- Al2GaPAs2 [Imm2], +2.25% shear, axes [100] and [001]: rev-vdW-DF2 theoretical min. direct gap 1.399 eV
- Cs4Ag2PAs [Amm2], +1.6% (100) biaxial strain, out-of-plane dimension fixed: hybrid DFT (HSE06) theoretical min. direct gap 1.654 eV, strain energy 2.250 meV atom⁻¹, mean biaxial stress (tension positive) 0.606 GPa
- Ca3SiN3 [R-3]: TASK theoretical min. direct gap 1.512 eV
- Lu2Se3 [R-3m]: HSE06+D3(BJ) theoretical min. direct gap 3.036 eV, median optical transition energy 6.022 eV
- Ag2HgSnSTe3 [Cm], -0.8% biaxial strain in the (010) plane: PBEsol0 (remark: doubtful) theoretical min. direct gap 0.916 eV
- Cs2HfF4Cl2 [C2/m]: hybrid DFT (HSE06) theoretical min. direct gap 6.963 eV
- AlB3N4 [Cm]: hybrid DFT (HSE06) theoretical min. direct gap 4.360 eV, direction-averaged hole mass m_h (harmonic mean) 1.442 m₀
- anatase-type tin(IV) oxide [I4_1/amd]: hybrid DFT (HSE06) theoretical min. direct gap 3.937 eV [measured: SnO2 (tetragonal, P42/mnm): band gap 3.6 eV]